We ran PBEsol on a neutral interstitial oxygen atom in tetragonal AgGa₂Se₄ (space group P4̄2m) (28-atom cell, from the pure elements) and found that its formation enthalpy is -0.78 eV.
When a neutral oxygen-site vacancy (3-fold site) in tetragonal Hf₂ZrGeO₈ (space group I4̄2m) (24-atom cell, from the pure elements) is calculated with PBEsol, the formation enthalpy is 6.23 eV.
When a neutral Ga vacancy (next to 1 Ga and 3 Se) in Ga2SeS (space group R-3m) (32-atom cell, from the pure elements) is calculated with LDA (remark: doubtful: it includes the strain energy of another functional's geometry), the formation enthalpy is 2.47 eV.
When a neutral lead interstitial in cubic lead chloride (space group Fm3̄m) (24-atom cell, Pb-rich) is calculated with r²SCAN+rVV10, the formation enthalpy is 2.39 eV.
When a neutral magnesium-on-zinc antisite (site 2 of 2) in orthorhombic MgZn₂O₃ (space group Pmn2₁) (48-atom cell, from the pure elements) is calculated with HSE06 (remark: doubtful: it includes the strain energy of another functional's geometry), the formation enthalpy is -2.29 eV.
We ran r²SCAN on a neutral titanium-on-niobium antisite in cubic TiNbZn₄ (space group F4̄3m) (24-atom cell, from the pure elements) and found that its formation enthalpy is -0.19 eV.
When a neutral lattice vacancy in face-centered cubic zirconium (27-atom cell, from the pure elements) is calculated with HSE06 (remark: doubtful: it includes the strain energy of another functional's geometry), the formation enthalpy is 2.13 eV. Experimentally, Zr (β (bcc), Im-3m) has a vacancy formation energy of 1.75 eV.
When a neutral arsenic interstitial in tetragonal In₅NAs₄ (space group I4̄) (30-atom cell, from the pure elements) is calculated with PET-OMat-S (machine-learned potential), the formation enthalpy is 2.34 eV.
We ran r²SCAN+SOC on a neutral gallium-on-titanium antisite in tetragonal HfTiNi₂Cu₂Ga₂ (space group P4̄m2) (32-atom cell, from the pure elements) (remark: doubtful: it includes the strain energy of another functional's geometry) and found that its formation enthalpy is 1.56 eV.
We ran PET-OMat-S (machine-learned potential) on a neutral P vacancy (site 3 of 3) in InAl3P3As (space group Pmm2) (64-atom cell, from the pure elements) and found that its formation enthalpy is 3.86 eV.
We ran PBEsol on a neutral nitrogen-site vacancy (next to 3 Ge and 1 Si) in cubic SnGe₄SiN₈ (space group F4̄3m) (28-atom cell, from the pure elements) and found that its formation enthalpy is 3.24 eV.
We ran MACE-MPA-0 (machine-learned potential) on a neutral oxygen-site vacancy (site 2 of 3) in monoclinic Ag₂P₂O₇ (space group C2/m) (33-atom cell, from the pure elements) and found that its formation enthalpy is 2.88 eV.